Simulation summary

| crystal | space group | system | method | EA [eV] |
|---|---|---|---|---|
| lithium stannate | Cmc21 | (100) slab, film 10.1 angstroms in thickness | LDA | 4.3 |
| Al2PSb | I-42d | (110) slab, film 8.2 angstroms in thickness | BEEF-vdW | 4.4 |
| Sr2TiO3F2 | P4/nmm | (100) slab, film 7.5 angstroms in thickness | HSE06 | 1.6 |
| AgZn2GaO4 | I-42m | (100) slab, film 9.6 angstroms in thickness | HSE06 | 5.7 |
| RbMgCrBr6 | P312 | (11-20) surface, 10.0 Å film | r²SCAN+rVV10 | 5.5 |
| Li2TeI6 | - | Se atom occupying a Te lattice site in a sheet, 1 out of 7 | HISS | 4.4 |
| Cd2Zn3S2Se3 | R3m | (11-20) slab, film 4.0 angstroms in thickness | HSE06 | 3.3 |
| RaI4 | P-1 | (100) slab, film 5.8 angstroms in thickness | PBEsol | 4.3 |